Calculated properties

Within HSE06, B on C's site next to Mg on Si's site in 4H-SiC (P63mc) (4H polytype, charge -2, spin 1/2, on the quasi-cubic site of C and the quasi-cubic site of Si, about C3v symmetry, nucleus: C with 4 Si at 1.86 to 1.92 Å, 2.95 Å from the atom with the most spin, mean of 3 alike) is found to have a smallest-magnitude principal value of the ¹³C hyperfine tensor of 24.6 MHz, an A(¹³C) principal value (second largest in magnitude) of 25.1 MHz, a largest-magnitude principal component of the carbon-13 HFC tensor of 36.4 MHz and a core-polarization contribution to the ¹³C isotropic hyperfine coupling constant of -3.53 MHz.